Simulation summary

- defect chalcopyrite cadmium aluminum selenide, Au at the Cd position, on 1 of 5 sublattice sites: DFT (r2SCAN) substitutional energy 2.34 eV
- Ba3 P4 (No. 9), Y at the Ba position (site 2 of 2), on 1 of 12 sublattice sites: r2SCAN+rVV10 substitutional energy 0.57 eV
- Nb1 Si8 Ti3 (No. 8), Mo at the Ti position (site 1 of 2), on 1 of 6 sublattice sites: DFT (PBE) substitutional energy 1.33 eV
- Ag4 Cu1 Pd1 Sn2 (No. 6), Zn at the Pd position, on 1 of 4 sublattice sites: PET-MAD-S 1.6 (machine-learned potential) substitutional energy 0.70 eV
- S2 Se1 Sn2 Te1 (No. 156), As at the Te position, on 1 of 4 sublattice sites: DFT (LDA) (remark: doubtful: it includes the strain energy of another functional's geometry) substitutional energy 0.60 eV
- orthorhombic lanthanum scandate, Bi at the La position, on 1 of 8 sublattice sites: r2SCAN+rVV10+SOC (remark: doubtful: it includes the strain energy of another functional's geometry) substitutional energy 6.99 eV
- HfSSe (P3m1), Sb substituting for Hf, 1 in 9: PET-OMat-S+D3(BJ) (machine-learned potential) substitutional energy 4.11 eV
- Sc2InGaO6 (R3), Cd substituting for Ga, 1 in 4: PET-OMat-S (machine-learned potential) substitutional energy 2.89 eV
- MgZnO2 (R3m), Y substituting for Mg (site 1 of 2), 1 in 8: PET-OMAD-S+D3(BJ) (machine-learned potential) substitutional energy -0.65 eV
- ZrTi2N3 (P-3m1), Bi substituting for Zr, 1 in 4: DFT (r2SCAN) substitutional energy 8.23 eV
- In2 O5 P1 (No. 2), N at the O position (site 3 of 5), on 1 of 20 sublattice sites: SevenNet-l3i5 (machine-learned potential) substitutional energy 3.54 eV
- C1 N3 Zr4 (No. 10), Cl at the N position (site 1 of 3), on 1 of 12 sublattice sites: PET-OMAD-S (machine-learned potential) substitutional energy 2.45 eV
- Co1 Pt1 Si4 (No. 166), Fe at the Co position, on 1 of 4 sublattice sites: DFT (r2SCAN) substitutional energy 0.66 eV
- YSc2N3 (C2/m), C substituting for N (site 2 of 2), 1 in 15: DFT (r2SCAN) (remark: doubtful: it includes the strain energy of another functional's geometry) substitutional energy 4.19 eV
- C1 Hf2 O1 (No. 166), Ti at the Hf position, on 1 of 14 sublattice sites: PET-OMAD-S (machine-learned potential) substitutional energy 0.02 eV
- ZrBeSi (P63/mmc), Ge substituting for Si, 1 in 8: WC substitutional energy 0.24 eV